compound & symmetry & case & method & remark & e-ph resistivity at room temperature (I ∥ ab) [μΩ·cm] & phonon-induced electrical resistivity in the c direction at room temperature [μΩ·cm] & electron-phonon mass enhancement parameter λ & electron MFP at room temperature [nm] & expt. \\
\hline
YCa$_{2}$S$_{3}$ & No. 164 & - & r²SCAN & - & 26.37 & 130.9 & 0.281 & 8.125 & - \\
Ga$_{5}$RuLa & No. 123 & - & r²SCAN & - & 27.58 & 31.34 & 0.549 & 5.828 & - \\
YHfAu4 & P4/mmm & - & r²SCAN & - & 14.04 & 46.69 & 0.235 & 13.14 & - \\
Ta$_{2}$V & No. 164 & - & GGA-PBEsol & - & 28.47 & 23.64 & 1.041 & 2.250 & - \\
Rh$_{2}$Ru$_{4}$TiTa & No. 123 & - & r²SCAN & - & 17.01 & 17.58 & 0.710 & 4.458 & - \\
Ta4ZnC2P & P-6m2 & - & r²SCAN & - & 32.26 & 34.50 & 0.431 & 6.292 & - \\
AlMoSi & No. 153 & in the unit cell of TaAlSi & r²SCAN & - & 98.08 & 41.64 & 0.477 & 3.215 & - \\
Al$_{2}$Pt$_{3}$Sr & No. 191 & in the unit cell of LaPt$_{3}$Al$_{2}$ & GGA-PBEsol & - & 27.50 & 4.419 & 0.268 & 15.24 & - \\
Hf2GaC & P63/mmc & - & r²SCAN & - & 13.81 & 70.12 & 0.284 & 9.976 & - \\
HfZrGeP & R3m & - & r²SCAN & doubtful & 124.1 & 177.1 & 1.270 & 1.486 & - \\
Sr2Ag & I4/mmm & - & r²SCAN & - & 20.66 & 18.17 & 0.293 & 10.32 & - \\
AgRh$_{2}$Sc$_{3}$ & No. 123 & - & GGA-PBEsol & - & 14.63 & 10.63 & 0.247 & 10.08 & - \\
ZnNiLaSi & No. 160 & in the unit cell of LaNiZnAl & r²SCAN & - & 55.94 & 125.4 & 1.127 & 2.883 & - \\
TiN & - & biaxial ε$_{∥}$ = -1.2%, (111) plane & r²SCAN & - & 15.02 & 15.70 & 0.723 & 4.060 & unstrained TiN (face-centred cubic, Fm-3m): resistivity 21.7 μΩ cm; unstrained TiN (rock-salt, Fm-3m): resistivity 25 μΩ cm \\
Ga$_{2}$Pt$_{2}$SrBa & No. 164 & - & r²SCAN & - & 24.69 & 96.57 & 0.566 & 4.987 & - \\
InZnV$_{4}$N$_{2}$ & No. 187 & - & r²SCAN & - & 34.40 & 69.99 & 0.522 & 2.883 & - \\
LaCaS$_{2}$ & No. 166 & in the unit cell of CaYS$_{2}$ & r²SCAN & - & 21.70 & 27.69 & 0.339 & 7.814 & - \\
TiW$_{3}$C$_{2}$Si$_{2}$ & No. 156 & - & r²SCAN & - & 66.70 & 107.1 & 1.463 & 2.041 & - \\
Hf3ZrV2N6 & P-6m2 & on the lattice of Hf3ZrNb2N6 & r²SCAN & doubtful & 184.7 & 187.2 & 1.187 & 1.013 & - \\
Al$_{4}$Y$_{3}$Ge$_{2}$ & No. 189 & - & r²SCAN & - & 147.1 & 54.51 & 0.455 & 4.168 & - \\
D022 Ni$_{3}$W & - & - & r²SCAN & - & 16.48 & 54.95 & 0.398 & 5.596 & - \\
Ga$_{2}$Mo$_{3}$HfC$_{2}$ & No. 156 & - & r²SCAN & - & 35.33 & 352.4 & 0.768 & 2.922 & - \\
MoW$_{3}$Si$_{8}$ & No. 123 & - & r²SCAN & - & 14.14 & 10.11 & 0.085 & 44.99 & - \\
Sn$_{2}$Ru & No. 140 & - & GGA-PBEsol & - & 27.43 & 56.39 & 1.261 & 4.052 & - \\
ZnAuCd$_{2}$Ba & No. 107 & in the unit cell of BaMg$_{2}$AuZn & r²SCAN & - & 26.58 & 32.53 & 0.662 & 5.282 & - \\
Pt$_{3}$Te$_{2}$ & No. 155 & - & r²SCAN & - & 20.60 & 22.72 & 0.264 & 11.31 & - \\
Sc$_{2}$C & No. 141 & in the unit cell of Sc$_{2}$O & r²SCAN & doubtful & 70.98 & 68.81 & 0.213 & 4.533 & - \\
Al$_{3}$CoSc$_{3}$Ge$_{2}$ & No. 189 & - & r²SCAN & - & 34.18 & 30.58 & 0.229 & 8.914 & - \\
Al$_{2}$C & No. 164 & - & GGA-PBEsol & - & 12.94 & 12.10 & 0.271 & 18.83 & - \\
Zn$_{4}$HfSc & No. 123 & - & r²SCAN & - & 16.15 & 21.70 & 0.398 & 6.053 & - \\
Y3RhIn2Al3 & P-62m & - & r²SCAN & - & 25.32 & 26.08 & 0.194 & 11.50 & - \\
TaMoC2 & P-6 & - & r²SCAN & - & 77.55 & 104.4 & 0.913 & 2.638 & - \\